amorphous InGaZnO4 generated with a cooling rate of 270 K/ps, O atom (bonded to 1 In and 3 Zn; 2.86 Å from the defect) at an O vacancy holding one H (charge +1; as H on metal; the missing O was bonded to 2 In and 2 Zn; nearest metals Zn at 2.0 Å, Zn at 2.0 Å, In at 2.1 Å, Zn at 3.2 Å and Ga at 3.3 Å)
functional: LAK on r²SCAN geometries
remark: such values missed their lab check; a learned potential made the glass; includes a lasting rearrangement of the glass
quadrupole coupling C_Q of ¹⁷O: -3.51 MHz